Relaxed structures from a DFT study of an O vacancy near the interface of HfO2 on Ge(001)

They can include metastable forms and reference structures, such as a clean host or a free molecule. Learned potentials proposed many of the starting structures, and made any amorphous part.

A periodic cell (Ge88H4Hf37O85, charge +1, net moment 1 μB), relaxed in r2SCAN:
214
Lattice="11.3521 0 0 0 11.3521 0 -0.0988 -0.4446 27.7928" pbc="T T T"
Ge 0.365 2.43 0.524
Ge 8.187 5.477 0.532
Ge 5.898 7.88 0.492
Ge 11.133 8.689 0.528
Ge 2.642 0.032 0.584
Ge 5.108 3.194 0.639
Ge 3.305 4.963 0.607
Ge 8.818 11.229 0.715
Ge 9.816 6.978 1.729
Ge 7.075 9.745 1.72
Ge 4.19 1.348 1.928
Ge 1.47 4.092 1.947
Ge 4.197 6.853 1.919
Ge 6.926 4.058 2.028
Ge 1.312 9.884 1.998
Ge 10.091 1.364 2.098
Ge 11.286 5.579 3.189
Ge 5.654 11.197 3.199
Ge 2.79 8.389 3.263
Ge 8.469 8.391 3.27
Ge 8.481 2.721 3.363
Ge 2.774 2.662 3.45
Ge 5.628 5.571 3.451
Ge 0.008 11.237 3.544
Ge 7.049 1.244 4.706
Ge 9.89 4.207 4.725
Ge 1.348 6.969 4.678
Ge 4.22 9.824 4.689
Ge 4.193 4.129 4.814
Ge 7.053 7.035 4.779
Ge 9.842 9.788 4.786
Ge 1.399 1.317 4.922
Ge 5.655 2.699 6.149
Ge 11.306 8.38 6.142
Ge 11.286 2.79 6.205
Ge 2.753 5.581 6.152
Ge 8.483 5.623 6.171
Ge 5.622 8.452 6.17
Ge 2.853 11.228 6.214
Ge 8.435 11.236 6.178
Ge 4.252 1.328 7.623
Ge 9.842 1.342 7.582
Ge 1.358 4.206 7.627
Ge 7.049 4.17 7.557
Ge 4.16 7.026 7.561
Ge 9.89 7.021 7.62
Ge 1.361 9.814 7.567
Ge 7.022 9.863 7.627
Ge 5.596 5.602 8.946
Ge 11.286 -0.091 8.955
Ge 2.819 2.785 8.997
Ge 8.468 2.798 9.009
Ge 11.304 5.629 9.044
Ge 2.75 8.424 9.018
Ge 8.492 8.487 9.021
Ge 5.638 -0.069 9.066
Ge 1.353 1.34 10.336
Ge 7.012 7.044 10.336
Ge 7.065 1.389 10.44
Ge 4.195 4.24 10.449
Ge 4.147 9.863 10.425
Ge 9.906 4.198 10.451
Ge 1.31 7.076 10.498
Ge 9.91 9.903 10.495
Ge 2.695 -0.054 11.808
Ge 0.029 2.748 11.809
Ge 5.634 2.803 11.829
Ge 8.462 5.706 11.759
Ge 5.594 8.438 11.771
Ge 8.547 0.06 11.879
Ge 2.719 5.647 11.868
Ge -0.041 8.527 12.003
Ge 6.993 9.983 13.088
Ge 4.086 1.423 13.15
Ge 7.165 4.18 13.172
Ge 4.116 7.088 13.249
Ge 1.299 4.244 13.3
Ge 9.822 7.064 13.338
Ge 10 1.437 13.385
Ge 1.363 10.004 13.485
Ge 5.792 5.759 14.338
Ge 5.454 -0.075 14.418
Ge 9.074 3.39 14.51
Ge 10.775 5.18 14.521
Ge 8.148 8.445 14.555
Ge 2.647 2.705 14.671
Ge 3.145 8.847 14.698
O 6.73 7.288 14.781
Ge 0.236 0.359 14.996
O 4.38 10.089 15.306
H 6.239 0.655 15.503
O 1.503 1.555 15.593
H 11.197 5.4 15.962
O 3.582 2.934 16.143
O 5.699 5.332 16.078
O 8.741 3.003 16.26
O 2.878 5.654 16.281
O 8.033 8.81 16.317
O 2.643 8.538 16.36
O 10.847 0.101 16.632
O 8.425 5.941 16.677
Hf 6.622 7.164 16.912
O 0.034 8.016 17.013
O 7.882 0.392 17.079
O 4.395 0.63 17.344
O 5.013 8.124 17.323
Hf 1.841 6.906 17.433
O 5.782 3.098 17.464
Hf 7.527 4.239 17.47
Hf 4.038 4.526 17.472
O 2.045 10.867 17.492
Hf 2.622 1.441 17.637
Hf 4.066 9.857 17.58
Hf 9.526 1.504 17.7
Hf 6.25 1.215 18.002
O 0.236 5.701 17.984
O 2.089 3.401 18.081
Hf 9.843 6.949 18.092
Hf 0.39 9.776 18.113
Hf 8.124 9.929 18.179
O 6.081 10.335 18.296
O 6.046 5.622 18.417
O 7.772 7.694 18.568
O 9.9 9.009 18.701
O 7.943 2.477 18.758
O 10.518 2.967 18.759
O 3.071 5.903 18.779
O 1.769 8.465 18.948
O 9.508 0.029 18.956
O 8.584 5.007 18.984
Hf 0.703 4.167 19.247
O 3.932 9.903 19.583
O 2.73 1.179 19.665
O 4.207 3.738 19.737
O 5.686 0.992 19.895
Hf 6.986 6.391 19.999
O 10.164 6.749 19.998
O 0.402 10.658 19.99
O 7.748 10.152 20.198
Hf 9.022 3.527 20.435
O 6.058 8.103 20.53
Hf 5.759 10.224 20.595
Hf 3.415 5.419 20.734
Hf 4.281 2.076 20.811
O 1.235 2.896 20.776
O 1.298 5.487 20.809
Hf 2.507 9.028 20.821
Hf 9.629 10.48 20.948
O 10.171 1.541 21.033
Hf 1.002 0.93 21.218
O 7.851 5.092 21.26
O 10.513 4.401 21.44
O 5.393 5.704 21.418
O 3.39 7.313 21.357
Hf 10.883 6.727 21.792
O 9.543 8.618 21.915
O 0.897 8.255 21.98
O 4.263 9.501 22.018
O 2.052 10.674 22.036
O 8.069 2.859 22.141
O 5.462 0.27 22.298
O 3.039 1.596 22.335
O 2.964 4.307 22.402
Hf 5.22 7.682 22.389
O 10.964 -0.345 22.501
O 8.419 0 22.47
O 5.239 3.017 22.483
Hf 0.929 3.985 22.521
Hf 6.704 4.385 22.759
O 6.767 9.164 22.825
Hf 9.508 1.631 22.945
O 0.391 1.983 23.142
Hf 3.686 -0.195 23.335
O 9.512 6.387 23.287
O 6.808 6.629 23.282
O 0.68 5.776 23.442
Hf 0.681 9.623 23.491
Hf 8.432 8.179 23.628
Hf 6.804 -0.301 23.823
Hf 3.711 3.187 23.908
O 2.595 9.618 24.181
O 4.651 7.439 24.316
O 9.697 3.373 24.418
O 10.439 8.837 24.508
O 1.722 3.638 24.559
O 4.86 4.65 24.641
O 7.448 1.481 24.664
O 7.388 4.577 24.654
O 5.04 10.485 24.726
O 2.951 1.334 24.796
O 9.99 0.922 24.855
O 8.155 9.889 24.899
Hf 9.326 5.365 25.007
Hf 0.918 1.58 25.13
Hf 6.115 6.244 25.238
O 0.575 10.91 25.199
Hf 1.407 5.657 25.399
O 8.112 7.001 25.43
Hf 3.676 8.745 25.623
O 2.192 7.43 25.728
Hf 9.925 10.41 25.68
Hf 8.793 2.273 25.887
O 10.968 5.68 26.105
O 5.263 7.742 26.642
O 11.026 2.368 26.681
O 2.58 4.791 26.812
O 8.662 4.087 26.937
O 8.676 0.43 27.021
H 5.479 2.362 27.017
H 0.367 7.866 27.019
O 3.295 9.918 27.201
O 1.493 0.855 27.568
O 6.724 5.992 27.571
O 9.931 9.618 27.65

A periodic cell (Ge88H4Hf37O85, charge +2), relaxed in HSE06:
214
Lattice="11.3521 0 0 0 11.3521 0 -0.0988 -0.4446 27.7928" pbc="T T T"
Ge 0.395 2.431 0.531
Ge 8.216 5.495 0.539
Ge 5.925 7.899 0.49
Ge 11.16 8.705 0.548
Ge 2.674 0.033 0.593
Ge 3.32 4.993 0.613
Ge 5.134 3.225 0.665
Ge 8.85 11.232 0.724
Ge 9.843 6.991 1.741
Ge 7.103 9.76 1.726
Ge 4.216 1.362 1.932
Ge 4.229 6.878 1.929
Ge 1.492 4.104 1.95
Ge 6.96 4.085 2.047
Ge 1.344 9.902 2.019
Ge 10.118 1.378 2.107
Ge 11.311 5.59 3.196
Ge 5.683 11.216 3.2
Ge 2.816 8.403 3.282
Ge 8.492 8.403 3.277
Ge 2.8 2.676 3.45
Ge 8.51 2.736 3.375
Ge 5.652 5.591 3.463
Ge 0.035 11.257 3.558
Ge 7.075 1.259 4.708
Ge 9.918 4.225 4.737
Ge 1.371 6.981 4.682
Ge 4.252 9.848 4.699
Ge 4.215 4.142 4.814
Ge 7.078 7.054 4.79
Ge 9.865 9.805 4.787
Ge 1.427 1.342 4.931
Ge 5.675 2.711 6.148
Ge 11.323 8.392 6.143
Ge 11.307 2.807 6.218
Ge 2.773 5.592 6.153
Ge 8.501 5.635 6.18
Ge 5.642 8.466 6.183
Ge 2.872 11.243 6.224
Ge 8.456 11.247 6.181
Ge 4.275 1.346 7.627
Ge 9.86 1.355 7.582
Ge 1.38 4.229 7.633
Ge 7.064 4.178 7.556
Ge 4.175 7.037 7.562
Ge 9.906 7.04 7.622
Ge 1.377 9.825 7.566
Ge 7.045 9.879 7.633
Ge 5.604 5.604 8.943
Ge 11.295 -0.088 8.956
Ge 2.827 2.79 9.003
Ge 8.48 2.805 9.007
Ge 11.312 5.645 9.049
Ge 2.761 8.433 9.016
Ge 8.498 8.489 9.032
Ge 5.652 -0.061 9.07
Ge 1.36 1.345 10.332
Ge 7.013 7.044 10.334
Ge 7.082 1.395 10.439
Ge 4.202 4.249 10.449
Ge 9.911 4.212 10.442
Ge 4.159 9.87 10.419
Ge 1.32 7.093 10.5
Ge 9.918 9.91 10.496
Ge 2.699 -0.054 11.8
Ge 0.025 2.755 11.794
Ge 5.634 2.799 11.824
Ge 8.457 5.702 11.756
Ge 5.59 8.43 11.768
Ge 8.54 0.049 11.887
Ge 2.71 5.641 11.872
Ge 11.298 8.519 12.014
Ge 4.092 1.418 13.142
Ge 6.991 9.963 13.089
Ge 7.155 4.183 13.162
Ge 4.11 7.085 13.244
Ge 1.289 4.235 13.3
Ge 9.813 7.053 13.341
Ge 9.995 1.449 13.356
Ge 1.36 10.004 13.463
Ge 5.771 5.744 14.346
Ge 5.433 -0.107 14.415
Ge 9.048 3.379 14.51
Ge 10.756 5.16 14.524
Ge 8.12 8.407 14.556
Ge 2.623 2.674 14.653
Ge 3.114 8.824 14.699
O 6.714 7.262 14.775
Ge 0.201 0.34 14.958
O 4.336 10.072 15.269
H 6.235 0.603 15.501
O 1.483 1.512 15.526
H 11.173 5.376 15.968
O 3.535 2.916 16.127
O 5.668 5.317 16.072
O 8.702 2.988 16.242
O 2.838 5.644 16.28
O 8.032 8.789 16.299
O 2.62 8.526 16.352
O 10.81 0.102 16.573
O 8.396 5.919 16.677
Hf 6.605 7.146 16.915
O 0.014 8.006 17.022
O 7.855 0.379 17.095
O 4.369 0.609 17.327
O 5.01 8.143 17.281
Hf 1.808 6.901 17.436
O 5.749 3.085 17.466
Hf 7.492 4.225 17.477
Hf 3.988 4.509 17.469
O 2.004 10.861 17.486
Hf 2.595 1.423 17.631
Hf 4.045 9.85 17.582
Hf 9.497 1.495 17.695
Hf 6.218 1.2 18.008
O 0.21 5.686 17.981
O 2.051 3.381 18.066
Hf 9.821 6.932 18.101
Hf 0.354 9.77 18.128
Hf 8.11 9.915 18.182
O 6.061 10.335 18.305
O 6.032 5.624 18.407
O 7.748 7.686 18.56
O 7.921 2.46 18.748
O 9.873 8.98 18.694
O 10.486 2.959 18.756
O 3.046 5.9 18.77
O 9.548 -0.007 18.916
O 1.746 8.466 18.944
O 8.543 4.993 18.99
Hf 0.674 4.152 19.251
O 2.712 1.174 19.645
O 3.921 9.885 19.577
O 4.168 3.75 19.711
O 5.644 0.995 19.895
Hf 6.97 6.378 20.006
O 10.139 6.733 20.003
O 0.396 10.633 20.011
O 7.744 10.191 20.187
Hf 9 3.519 20.443
O 6.078 8.109 20.55
Hf 5.747 10.226 20.592
Hf 3.4 5.429 20.725
Hf 4.244 2.095 20.791
O 1.218 2.88 20.769
O 1.285 5.476 20.804
Hf 2.494 9.027 20.819
O 10.146 1.513 21.035
Hf 9.625 10.489 20.956
Hf 0.986 0.919 21.229
O 7.823 5.072 21.263
O 10.505 4.386 21.42
O 5.38 5.711 21.404
O 3.385 7.317 21.355
Hf 10.876 6.736 21.792
O 9.551 8.628 21.918
O 0.897 8.254 21.989
O 4.26 9.501 22.008
O 2.049 10.668 22.043
O 8.07 2.857 22.158
O 5.476 0.247 22.311
O 3.035 1.585 22.323
O 2.955 4.288 22.373
Hf 5.216 7.683 22.392
O 10.968 -0.338 22.508
O 8.422 -0.012 22.49
O 5.231 3.006 22.452
Hf 0.921 3.987 22.508
Hf 6.684 4.379 22.775
O 6.768 9.154 22.858
Hf 9.497 1.624 22.959
O 0.382 1.993 23.136
Hf 3.693 -0.203 23.331
O 9.511 6.398 23.284
O 6.798 6.617 23.277
O 0.668 5.768 23.438
Hf 0.688 9.628 23.497
Hf 8.443 8.189 23.637
Hf 6.808 -0.31 23.838
Hf 3.711 3.181 23.88
O 2.601 9.621 24.188
O 4.661 7.443 24.325
O 9.707 3.375 24.436
O 1.733 3.646 24.55
O 10.444 8.851 24.512
O 4.895 4.64 24.572
O 7.477 1.476 24.674
O 7.402 4.583 24.662
O 5.036 10.487 24.735
O 2.952 1.345 24.779
O 10.007 0.933 24.87
O 8.166 9.891 24.916
Hf 9.334 5.368 25
Hf 0.919 1.59 25.115
Hf 6.131 6.247 25.226
O 0.582 10.919 25.198
Hf 1.413 5.663 25.396
O 8.111 7.004 25.418
Hf 3.686 8.748 25.626
O 2.197 7.434 25.718
Hf 9.935 10.418 25.686
Hf 8.81 2.278 25.898
O 10.974 5.692 26.098
O 5.275 7.737 26.649
O 11.055 2.362 26.696
O 2.603 4.82 26.819
O 8.698 0.429 27.039
H 5.513 2.392 27.045
O 8.679 4.095 26.953
H 0.411 7.867 27.05
O 3.316 9.908 27.222
O 1.515 0.848 27.605
O 6.762 6.02 27.601
O 9.959 9.623 27.666

A periodic cell (Ge88H4Hf37O85), relaxed in HSE06:
214
Lattice="11.3521 0 0 0 11.3521 0 -0.0988 -0.4446 27.7928" pbc="T T T"
Ge 0.408 2.384 0.516
Ge 5.922 7.874 0.491
Ge 11.176 8.686 0.526
Ge 2.7 -0.008 0.624
Ge 3.349 4.962 0.589
Ge 8.216 5.463 0.552
Ge 5.161 3.19 0.653
Ge 8.866 11.212 0.726
Ge 9.865 6.964 1.721
Ge 7.124 9.729 1.714
Ge 4.252 1.33 1.93
Ge 1.513 4.068 1.918
Ge 4.243 6.841 1.928
Ge 1.367 9.853 2.018
Ge 10.143 1.348 2.106
Ge 6.98 4.042 2.052
Ge -0.01 5.559 3.172
Ge 5.718 11.184 3.197
Ge 2.84 8.363 3.284
Ge 8.523 8.375 3.261
Ge 2.831 2.652 3.429
Ge 8.54 2.703 3.375
Ge 5.679 5.559 3.455
Ge 0.068 11.222 3.543
Ge 7.114 1.221 4.704
Ge 9.958 4.194 4.722
Ge 1.399 6.94 4.674
Ge 4.286 9.812 4.686
Ge 4.247 4.108 4.799
Ge 7.117 7.019 4.772
Ge 9.906 9.77 4.769
Ge 1.469 1.301 4.907
Ge 5.708 2.677 6.132
Ge 2.814 5.557 6.138
Ge 0.006 8.356 6.131
Ge 0.003 2.766 6.19
Ge 8.543 5.604 6.165
Ge 5.687 8.432 6.164
Ge 2.913 11.207 6.213
Ge 8.51 11.213 6.166
Ge 7.106 4.142 7.534
Ge 4.225 7 7.541
Ge 4.319 1.308 7.613
Ge 9.918 1.318 7.565
Ge 1.43 4.179 7.602
Ge 9.949 7.005 7.611
Ge 1.421 9.782 7.554
Ge 7.106 9.837 7.603
Ge -0.005 -0.127 8.947
Ge 5.655 5.571 8.928
Ge 5.727 -0.096 9.03
Ge 2.874 2.755 8.988
Ge 8.532 2.773 8.976
Ge 0.014 5.589 9.008
Ge 2.818 8.388 8.998
Ge 8.544 8.457 9.023
Ge 1.417 1.31 10.318
Ge 7.063 7.008 10.331
Ge 7.158 1.352 10.409
Ge 4.262 4.21 10.434
Ge 9.962 4.176 10.411
Ge 4.248 9.835 10.364
Ge 1.382 7.008 10.456
Ge 9.963 9.87 10.486
Ge 2.809 -0.098 11.73
Ge 8.53 5.674 11.744
Ge 0.018 2.684 11.769
Ge 5.739 2.783 11.787
Ge 5.629 8.389 11.76
Ge 8.616 0.048 11.893
Ge 2.767 5.58 11.874
Ge 0.042 8.459 11.935
Ge 4.215 1.388 13.076
Ge 7.052 9.929 13.058
Ge 7.258 4.146 13.164
Ge 1.324 4.131 13.25
Ge 9.906 7.024 13.317
Ge 4.143 7.054 13.258
Ge 1.378 10.022 13.297
Ge 10.147 1.315 13.416
Ge 5.861 5.735 14.316
Ge 5.474 -0.163 14.4
Ge 9.147 3.295 14.522
Ge 10.83 5.108 14.499
Ge 8.201 8.395 14.542
Ge 2.656 2.527 14.559
Ge 3.067 8.836 14.632
O 6.771 7.279 14.745
Ge 0.233 0.013 15.111
O 4.296 10.078 15.21
O 1.74 1.143 15.272
H 6.265 0.498 15.53
H 11.244 5.372 15.937
O 5.73 5.336 16.04
O 3.312 2.954 16.128
O 8.743 3.065 16.292
O 2.832 5.739 16.32
O 2.52 8.564 16.283
O 8.063 8.854 16.273
O 8.377 5.984 16.719
Hf 6.544 7.217 16.892
O 11.187 8.09 17.126
O 7.821 0.57 17.225
O 4.98 8.268 17.191
O 4.229 0.661 17.321
O 0.189 1.724 17.328
O 5.666 3.153 17.432
Hf 2.202 1.521 17.515
Hf 7.408 4.294 17.472
Hf 3.883 4.529 17.494
Hf 1.745 6.984 17.452
Hf 3.934 9.972 17.538
O 1.918 10.807 17.556
Hf 9.598 1.762 17.773
O 0.163 5.749 17.933
O 9.931 -0.234 18.012
Hf 6.087 1.253 17.993
Hf 8.131 10.015 18.096
O 2.116 3.518 18.173
Hf 9.728 6.969 18.202
Hf 0.222 9.827 18.158
O 6.046 10.409 18.303
O 5.897 5.726 18.38
O 7.668 7.767 18.545
O 7.859 2.634 18.818
O 2.939 5.965 18.814
O 10.296 3.33 18.979
O 8.336 5.17 19.036
O 1.691 8.459 18.983
O 9.774 8.977 19.081
Hf 0.656 4.279 19.264
O 2.526 1.207 19.647
O 3.9 9.915 19.558
O 4.157 3.862 19.738
O 5.513 1.061 19.902
Hf 6.854 6.436 19.991
O 10.158 6.563 20.059
O 7.822 10.501 20.078
O 0.29 10.586 20.075
Hf 8.892 3.719 20.476
Hf 5.737 10.31 20.517
O 6.122 8.231 20.598
Hf 4.072 2.157 20.703
O 1.114 2.926 20.778
Hf 3.34 5.495 20.754
Hf 2.452 9.062 20.793
O 10.11 1.368 20.912
O 1.214 5.503 20.865
Hf 9.642 10.233 20.989
Hf 0.913 0.923 21.155
O 7.726 5.185 21.334
O 5.315 5.811 21.404
O 3.335 7.379 21.399
O 10.404 4.396 21.657
Hf 10.843 6.691 21.872
O 0.82 8.273 21.985
O 9.447 8.498 21.973
O 4.254 9.552 21.973
O 2.003 10.691 22.042
O 8.032 2.863 22.16
O 3.025 1.594 22.326
O 5.513 0.218 22.354
O 5.182 3.015 22.401
O 2.91 4.285 22.359
Hf 5.196 7.735 22.418
O 8.393 -0.091 22.547
Hf 0.857 3.974 22.531
O 10.902 10.948 22.526
Hf 9.47 1.552 22.838
Hf 6.631 4.358 22.812
O 6.752 9.09 22.993
O 0.329 1.953 23.089
Hf 3.688 -0.21 23.295
O 6.746 6.587 23.344
O 9.504 6.372 23.402
O 0.704 5.795 23.471
Hf 0.68 9.621 23.508
Hf 3.68 3.149 23.83
Hf 8.4 8.131 23.767
Hf 6.783 -0.346 23.88
O 2.593 9.612 24.174
O 4.601 7.411 24.332
O 9.695 3.354 24.455
O 1.687 3.621 24.545
O 4.886 4.605 24.532
O 10.426 8.844 24.531
O 7.375 4.528 24.702
O 9.922 0.912 24.809
O 2.918 1.34 24.767
O 7.339 1.455 24.751
O 4.982 10.45 24.753
O 8.138 9.854 25.012
Hf 0.887 1.598 25.059
Hf 9.314 5.306 25.072
Hf 6.078 6.2 25.241
O 0.559 10.934 25.197
Hf 1.415 5.667 25.403
O 8.067 6.947 25.5
Hf 3.68 8.755 25.619
O 2.165 7.449 25.748
Hf 9.923 10.427 25.684
Hf 8.747 2.245 25.854
O 10.986 5.655 26.132
O 11.074 2.3 26.681
O 5.261 7.704 26.652
O 2.671 4.814 26.784
H 5.551 2.359 27.037
O 8.681 4.057 26.973
H 0.432 7.866 27.026
O 8.714 0.425 27.054
O 3.347 9.876 27.249
O 1.536 0.792 27.65
O 6.733 5.966 27.637
O 9.979 9.615 27.669
